* TaSi5C3Ge3 (No. 156): PET-OMAD-S (machine-learned potential) ΔEf 0.29 eV per atom
* lead zirconium ruthenium oxide (Pb2ZrRuO6) (No. 107): DFT-PBE (remark: doubtful: it includes the strain energy of another functional's geometry) ΔEf -1.70 eV per atom
* ZrSnS2Se2 (P2/m): PBE+D3(BJ) ΔEf -0.91 eV per atom
* Lu-Pd-Cd compound Lu4PdCd (No. 216): BLYP (remark: doubtful: it includes the strain energy of another functional's geometry) ΔEf -0.44 eV per atom
* Ni4NbZrSi4 (Cmmm): DFT-PBEsol ΔEf -0.77 eV per atom
* Ge3Sn (P-4m2): DFT-PBE ΔEf 0.04 eV per atom
* Be2LuN2Cl (No. 187): PET-OMAD-S+D3(BJ) (machine-learned potential) ΔEf -1.16 eV per atom
* tantalum vanadium molybdenum oxide (TaVMoO8) (No. 1), ordered, space group P1, 80% unlike pairs: DFT-r2SCAN ΔEf -2.49 eV per atom
* ordered Ga0.4Al0.6As (No. 160): DFT-PBE ΔEf -0.45 eV per atom
* WMoSiN (Pmm2): DFT-PBE ΔEf -0.11 eV per atom
* lanthanum yttrium gallium oxide (LaYGa2O6) (No. 123): DFT-PBEsol ΔEf -2.63 eV per atom
* hafnium oxide (HfO2) (No. 137): r²SCAN+rVV10 (remark: doubtful: it includes the strain energy of another functional's geometry) ΔEf -3.95 eV per atom; vs observed: HfO2 (phase not stated): formation enthalpy -1094 kJ/mol, or -3.78 eV/atom
* hafnium tantalum carbide (Hf2Ta3C5) (No. 12): PET-MAD-S 1.6 (machine-learned potential) ΔEf -0.91 eV per atom
* Sn2CGe (No. 156): r²SCAN+D3(BJ) ΔEf 0.64 eV per atom
* SnZnSeTe (No. 156): DFT-PBEsol ΔEf -0.26 eV per atom
* YScGaN3 (Imm2): DFT-r2SCAN (remark: doubtful: it includes the strain energy of another functional's geometry) ΔEf -1.33 eV per atom
* Li2TaNbO6 (R-3): DFT-PBE (remark: doubtful: it includes the strain energy of another functional's geometry) ΔEf -2.65 eV per atom
* Sr4Bi2O (I4/mmm): DFT-PBE ΔEf -1.48 eV per atom
* InAl6Sb5As2 (No. 44): DFT-PBEsol ΔEf -0.16 eV per atom
* HgZn2PSb (P4mm): DFT-PBE (remark: doubtful: it includes the strain energy of another functional's geometry) ΔEf 0.13 eV per atom
* Ba-Cu compound BaCu (No. 221): MACE-MPA-0 (machine-learned potential) ΔEf 0.06 eV per atom
* B12PbGe (No. 123): PET-MAD-S 1.6 (machine-learned potential) ΔEf 0.22 eV per atom
* Mg-Cd compound Mg2Cd (No. 225): PET-OMAD-S (machine-learned potential) ΔEf 0.04 eV per atom
* Lu4TiO4Se4 (C2/m): DFT-PBEsol (remark: doubtful: it includes the strain energy of another functional's geometry) ΔEf -2.74 eV per atom